DFT results

underdense amorphous InGaZnO4 of density 4.75 g/cm³, Zn atom (bonded to 4 O; 3.57 Å from the defect) at interstitial H (charge +1; as a hydroxyl; nearest metals In at 2.6 Å, In at 2.7 Å, Zn at 3.0 Å, Zn at 3.6 Å and Zn at 3.8 Å) by r²SCAN (remark: not checked against measurements; a learned potential made the glass; without the cell's charged background, about 0.2 eV higher per unit of positive charge; with the core hole its sign may differ) => Zn 1s binding energy shift in the initial-state approximation, relative to the Zn mean in the pristine film -0.49 eV, initial-state contribution to the Zn 1s binding energy shift, referenced to the same atom with no defect present 0.04 eV